Calculated properties

delta-hafnium mononitride, (100) face, sites: 2 | the study of adsorption in the RPA (on RPBE's orbitals and structures) | E_top − E_other for CO (RPA, most favorable other site) 0.03 eV
ZrTa2C2 (R-3m), (0001) surface, sites: 2 | the study of adsorption in the RPA (on RPBE's orbitals and structures) | E_top − E_other for CO (RPA, most favorable other site) 0.64 eV
Rh₆Pt₃Sn (R-3m), (0001) face, sites: 2 | the study of adsorption in the RPA (on RPBE's orbitals and structures) | E_top − E_other for CO (RPA, most favorable other site) -0.11 eV
Cu₂AuBe₂ (I4/mmm), (001) face, sites: 2 | the study of adsorption in the RPA (on RPBE's orbitals and structures) | E_top − E_other for CO (RPA, most favorable other site) -0.24 eV
Ti2Ir2PtZn (Cmmm), (311) surface | the study of adsorption in the RPA (on RPBE's orbitals and structures) | E_top − E_other for CO (RPA, most favorable other site) -0.23 eV
MgIr₂Sn₂ (P-3m1), (11-20) face, sites: 2 | the study of adsorption in the RPA (on RPBE's orbitals and structures) | E_top − E_other for CO (RPA, most favorable other site) -0.57 eV
RuPt (P4/nmm), (001) face | the study of adsorption in the RPA (on RPBE's orbitals and structures) | E_top − E_other for CO (RPA, most favorable other site) 0.01 eV | random-phase approximation (RPA) energy of atop-bound H minus that at its lowest-energy alternative site 0.17 eV
TiRh₃Ga₂ (P4/nmm), (001) face, sites: 2 | the study of adsorption in the RPA (on RPBE's orbitals and structures) | E_top − E_other for CO (RPA, most favorable other site) -0.19 eV